Within PBE, nitrogen-site oxygen (ON) in hexagonal tungsten mononitride [P6̄m2] (on 1 of 18 sublattice sites) is found to have a density of states within about 0.4 eV of the Fermi level of 0.456 states/eV per atom.
A neutral lead-site vacancy (VPb) in CdPbPF [P4/nmm] (32-atom simulation cell, with respect to the elemental phases) was studied in LDA (remark: doubtful: it includes the strain energy of another functional's geometry), where its formation energy equals 2.04 eV.
A neutral aluminum-site vacancy (VAl) (site 2 of 3) in Al₆WNb [Cmmm] (32-atom simulation cell, with respect to the elemental phases) was studied in PET-OMat-S (machine-learned potential), where its formation energy equals 1.48 eV.
Au3Cd [Pm-3m] was studied in PW91 (remark: doubtful: it includes the strain energy of another functional's geometry), where its formation energy equals -0.14 eV per atom.
A (110)-oriented surface of AlNiRuTi [P4mm] (6.4 Å thick layer) was studied in r2SCAN, where its work function equals 4.64 eV.
Within MACE-MPA-0 (machine-learned potential), Nb₄Ta₂O₁₅ [Cm] is found to have a formation energy of -2.77 eV per atom.
Within r2SCAN, a neutral gallium interstitial (Gaᵢ) in ordered In₀.₂Ga₀.₈N [I4̄] (30-atom simulation cell, with respect to the elemental phases) is found to have a formation energy of 7.33 eV.
Within r2SCAN, ZnHg₃Cd₂Te₆ [Cm] is found to have a calculated band gap of 0.50 eV.
A (001)-oriented surface of lithium gallate [P4₁2₁2] (8.0 Å thick layer) was studied in HSE06@PBE, where its electron affinity equals 3.33 eV.
A film with its surfaces parallel to the (0001) planes of Ga₃Pt₂ (~10 Å thick, outermost Ga replaced by In) was studied in r2SCAN, where its density of states within about 0.2 eV of the Fermi level equals 0.316 states/eV per atom.
diamond cubic silicon [Fd3̄m] was studied in r2SCAN, where its bulk modulus equals 96 GPa. In the lab, it shows a bulk modulus of 99 GPa (experimental reference value).
Within PBE, cadmium metastannate [R32] is found to have a lattice constant a of 5.629 Å and a lattice constant c of 14.57 Å.
A (100)-oriented surface of OsSbSe [P2₁/c] (11.7 Å thick layer) was studied in SCAN (remark: doubtful: it includes the strain energy of another functional's geometry), where its surface energy equals 1.35 J/m².
Nitrogen-site oxygen (ON) in Ti₂CN [I4₁/amd] (on 1 of 8 sublattice sites) was studied in LAK (remark: doubtful: it includes the strain energy of another functional's geometry), where its substitution energy equals -1.99 eV.
Selenium-site chlorine (ClSe) in 2H-tungsten diselenide [P6₃/mmc] (on 1 of 16 sublattice sites) was studied in MS2 (remark: doubtful: the cell may not be fully relaxed), where its net spin moment of the cell equals 0.023 μB and its largest spin moment on one atom equals 0.005 μB.
Within r2SCAN+rVV10, antimony telluride [Pnma] is found to have a formation energy of -0.10 eV per atom. As measured, Sb2Te3 (rhombohedral, R-3m) has a formation enthalpy of -56.5 kJ/mol (298 K).
Within PBE, silicon-site antimony (SbSi) in sinoite (disilicon dinitride oxide) (on 1 of 12 sublattice sites) (remark: doubtful) is found to have a substitution energy of 6.08 eV.
yttrium fluoride [Pm3̄m] was studied in r2SCAN, where its calculated band gap equals 7.97 eV.
Within PBEsol, InLiAsCl [R3m] is found to have a volume of 25.8 Å³ per atom.
Cobalt-site gallium (GaCo) (6-fold site) in nonacobalt octasulfide [I4/mmm] (on 1 of 18 sublattice sites) was studied in r2SCAN, where its substitution energy equals 1.57 eV.
Within r2SCAN, ordered Si₀.₅Ge₀.₂₅Sn₀.₂₅ [R3m] is found to have a calculated band gap of 0.29 eV.
Within PBEsol, ordered Si₀.₅Ge₀.₅ [Fm3̄m] is found to have a bulk modulus of 92 GPa.
A neutral Se vacancy in MgPbSeTe [R3m] (28-atom cell, from the pure elements) was studied in PET-OMAD-S (machine-learned potential), where its formation energy equals 2.64 eV.
The (110) surface of NaNO2 [Imm2] (12.1 Å film) was studied in PBE, where its surface energy equals 0.10 J/m².